DFT results

Within r2SCAN+U+rVV10, KMgCrBr₆ [#163] is found to have a magnetic moment per atom of 0.33 μB/atom. C₁₀H₁₄CrN₂NaO₈ [#15] was studied in r2SCAN+rVV10, where its magnetic moment per atom equals 0.08 μB/atom. Within DFT (r2SCAN), NaMnTeO₆ [#163] is found to have a magnetic moment per atom of 0.22 μB/atom. Within DFT (r2SCAN), KPdF₃ [#221] is found to have a magnetic moment per atom of 0.00 μB/atom. CoRhNbO₆ [#102] was studied in r2SCAN+U, where its magnetic moment per atom equals 0.11 μB/atom. UCr₅P₃ [#11] was studied in DFT (r2SCAN), where its magnetic moment per atom equals 0.00 μB/atom. Within DFT (r2SCAN), Cu₂Cr₃NbS₈ [#53] is found to have a magnetic moment per atom of 0.00 μB/atom. Within r2SCAN+rVV10, Rb₂UPuSe₄ [#10] is found to have a magnetic moment per atom of 1.00 μB/atom. Within DFT (r2SCAN), Gd₂HgC₂ [#15] is found to have a magnetic moment per atom of 0.00 μB/atom. VCo₄Ge₂ [#166] was studied in DFT (r2SCAN), where its magnetic moment per atom equals 0.00 μB/atom. Within DFT (r2SCAN), Fe3Co2Pt4 [C2/m] is found to have a magnetic moment per atom of 1.62 μB/atom. Pb3Cu3(PO4)4 [C2/c] was studied in r2SCAN+U, where its magnetic moment per atom equals 0.04 μB/atom. MnPd9In2 [P4/mmm] was studied in DFT (r2SCAN), where its magnetic moment per atom equals 0.00 μB/atom. Within DFT (r2SCAN), La₃Zn₃Ge [#44] is found to have a magnetic moment per atom of 0.00 μB/atom. Within r2SCAN+U+rVV10, Fe2RhBr8 [Cm] is found to have a magnetic moment per atom of 0.00 μB/atom. Within DFT (r2SCAN), Y2CoRuGa [Imm2] is found to have a magnetic moment per atom of 0.30 μB/atom.